First-principles data

At the r²SCAN+D3(BJ) level, triclinic Hf2ZrTiAsS7 [#1] (short dopant–dopant distance) (remark: doubtful) shows a pairwise interaction energy ΔE_int (positive = repulsive) of -1.629 eV.
According to DFT-HSE06, orthorhombic Y3Ta6ON11 [#38] (short dopant–dopant distance) (remark: doubtful: it includes the strain energy of another functional's geometry) has a pairwise interaction energy ΔE_int (positive = repulsive) of 0.092 eV.